- Pb5Sn2Se7 (space group #12), (001)-oriented surface, slab thickness = 9.5 Å: DFT (PBEsol) ⟨d_NN⟩ 2.817 angstrom, vertical distance between the film's topmost and bottommost nuclei 7.936 angstrom, shortest interatomic distance 2.746 angstrom
- Hf2ZrS4Te2 (space group #12), sheet, thickness of 2 layers: HSE06+D3 ⟨d_NN⟩ 2.604 angstrom, distance between the outermost atomic planes 10.15 angstrom, average layer-to-layer distance 6.511 angstrom